Li2SrSe2 (space group P-3m1, No. 164) by r²SCAN => mean phonon thermal conductivity κph at a temperature of 300 K 6.986 W/m-K, 300 K lattice thermal conductivity (LTC) transverse to the c axis 7.248 W/m-K, phonon thermal conductivity along the c-axis at 300 K 6.463 W/m-K, directionally averaged lattice thermal conductivity at 300 K without isotope scattering 7.242 W/m-K